Formula, Space group, Method, Formation energy from the elements [eV per atom]
monoclinic TaNb3P2N2, "Cm, No. 8", PET-OMAD-S (machine-learned potential), -0.96
tetragonal Ba2HFBr2, "P-4m2, No. 115", RPA@r2SCAN, -2.59
Sn2SiGe3, P3m1, PET-OMat-S (machine-learned potential), 0.09
cubic La3YO, "Pm-3m, No. 221", DFT (r2SCAN), -1.23